{"compound": "Ca2CrHfO6", "space_group": "P21/c", "method": "r2SCAN + SOC", "orbital magnetic moment of chromium with spins along [1 0 0.84] [μ_B]": -0.045, "orbital magnetic moment of chromium with spins along [1 0 −0.11] [μ_B]": -0.032}
{"compound": "YFeF₆", "space_group": "Fm3̄m", "method": "r2SCAN + SOC", "Fe orbital moment for magnetization along [1 1 1̄] [μ_B]": 0.010, "Fe orbital moment for magnetization along [1 1̄ 0] [μ_B]": 0.010}
{"compound": "MnPt2Zn6", "space_group": "C2/m", "method": "r2SCAN + SOC", "Mn orbital moment for magnetization along [2 0 1̄] [μ_B]": 0.012, "Pt orbital moment for magnetization along [2 0 1̄] [μ_B]": 0.024, "orbital moment μ_L of Mn for b-axis magnetisation [μ_B]": 0.008, "orbital moment μ_L of Pt for b-axis magnetisation [μ_B]": 0.036}
{"compound": "Nb₂WFe", "space_group": "P4/mmm", "method": "r2SCAN + SOC", "orbital moment μ_L of W for spins parallel to the c axis [μ_B]": -0.002, "niobium orbital moment m_orb for S ∥ a [μ_B]": -0.024, "tungsten orbital moment m_orb for S ∥ a [μ_B]": -0.002}
{"compound": "Sc₃Ti", "space_group": "P6₃/mmc", "method": "r2SCAN + SOC", "orbital moment μ_L of Ti for spins parallel to the c axis [μ_B]": -0.019, "titanium orbital moment m_orb for S ∥ a [μ_B]": -0.020}
{"compound": "MnNi2Ga2", "space_group": "P-3m1", "method": "r2SCAN + SOC", "orbital moment μ_L of Mn for spins parallel to the c axis [μ_B]": 0.016, "manganese orbital moment m_orb for S ∥ a [μ_B]": 0.012}
{"compound": "Mn₂Fe₄Al₂C", "space_group": "P4/mmm", "method": "r2SCAN + SOC", "orbital moment μ_L of Mn for spins parallel to the c axis [μ_B]": 0.023, "manganese orbital moment m_orb for S ∥ a [μ_B]": 0.019}
{"compound": "MnAu2Zn3", "space_group": "Cmmm", "method": "r2SCAN + SOC", "manganese orbital moment m_orb for S ∥ a [μ_B]": 0.008, "gold orbital moment m_orb for S ∥ a [μ_B]": 0.023, "orbital moment μ_L of Mn for spins parallel to the c axis [μ_B]": 0.003}
{"compound": "MnNi₁₅Al₄", "space_group": "P4/mmm", "method": "r2SCAN + SOC", "orbital moment μ_L of Mn for spins parallel to the c axis [μ_B]": 0.012, "manganese orbital moment m_orb for S ∥ a [μ_B]": 0.013}
{"compound": "NbMnGa", "space_group": "Imma", "method": "r2SCAN + SOC", "orbital moment μ_L of Mn for b-axis magnetisation [μ_B]": 0.002, "orbital moment μ_L of Mn for spins parallel to the c axis [μ_B]": 0.002}
{"compound": "MnBr₂ (manganese dibromide)", "space_group": "P3̄m1", "method": "r2SCAN + SOC", "orbital moment μ_L of Mn for spins parallel to the c axis [μ_B]": 0.012, "orbital moment μ_L of Br for spins parallel to the c axis [μ_B]": 0.002, "manganese orbital moment m_orb for S ∥ a [μ_B]": 0.012, "bromine orbital moment m_orb for S ∥ a [μ_B]": 0.003}
{"compound": "Ni2Rh4Cu3", "space_group": "C2/m", "method": "r2SCAN + SOC", "orbital magnetic moment of nickel with spins along [−0.97 0 1] [μ_B]": 0.066}
{"compound": "FeCoPdPt", "space_group": "I-4m2", "method": "r2SCAN + SOC", "orbital moment μ_L of Fe for spins parallel to the c axis [μ_B]": 0.067, "orbital moment μ_L of Pd for spins parallel to the c axis [μ_B]": 0.005, "orbital moment μ_L of Pt for spins parallel to the c axis [μ_B]": 0.117, "iron orbital moment m_orb for S ∥ a [μ_B]": 0.077, "cobalt orbital moment m_orb for S ∥ a [μ_B]": 0.088}
{"compound": "Mn₃Pd₁₂Pt", "space_group": "P4/mmm", "method": "r2SCAN + SOC", "orbital moment μ_L of Pt for spins parallel to the c axis [μ_B]": 0.096, "platinum orbital moment m_orb for S ∥ a [μ_B]": 0.134}
{"compound": "Ti₂FeNi", "space_group": "P4/mmm", "method": "r2SCAN + SOC", "orbital moment μ_L of Fe for spins parallel to the c axis [μ_B]": 0.026, "iron orbital moment m_orb for S ∥ a [μ_B]": 0.027}
{"compound": "YMn₆Ga₂Sn₄", "space_group": "P6/mmm", "method": "r2SCAN + SOC", "orbital moment μ_L of Mn for spins parallel to the c axis [μ_B]": 0.012, "orbital moment μ_L of Ga for spins parallel to the c axis [μ_B]": 0.000, "yttrium orbital moment m_orb for S ∥ a [μ_B]": -0.013, "manganese orbital moment m_orb for S ∥ a [μ_B]": 0.015, "gallium orbital moment m_orb for S ∥ a [μ_B]": -0.003}